First-principles data

formula  symmetry  system  theory  result  experimental value
BaSrCu6O8  Immm  -  DFT-PBEsol  density of states within about 0.4 eV of the Fermi level 0.328 states/eV per atom; spin polarisation near the Fermi level 5.39 %; largest spin moment on one atom 0.200 μB  -
CdHgAsBr  Pmma  two-dimensional crystal, thickness 1 layer  HSE06+D3  ionization energy 6.00 eV  -
ZnP2O4H4  Pmma  neutral zinc vacancy, 44-site supercell  PBEsol+SOC  net spin moment of the cell 1.932 μB; largest spin moment on one atom 0.256 μB; largest orbital moment on one atom, in size 0.002 μB  -
Ag7In  Fm-3m  aluminum-for-indium substitution, 1/4 substitution  DFT-PBEsol  density of states within about 0.4 eV of the Fermi level 0.247 states/eV per atom  -
Mn2Cl2BrI  Cm  neutral chlorine vacancy (site 1 of 2), 24-site supercell  rVV10  net spin moment of the cell 0.993 μB; largest spin moment on one atom 4.481 μB  -
PbCdSnS3  P3m1  (11-20) face, 8.1 Å thick film  r²SCAN+rVV10  theoretical smallest direct gap 1.808 eV  -
GeBi2Te4  R-3m  -  rVV10  theoretical widest gap near the Fermi level 0.510 eV; theoretical gap between filled and empty levels 0.510 eV  band gap 0.18 eV
Mg5Y  -  (101) thin film, thickness ≈ 13 Å, indexed as {301} in the underlying tetragonal cell, Ca substituted for the outermost Mg  DFT-PBEsol  work function 2.94 eV  -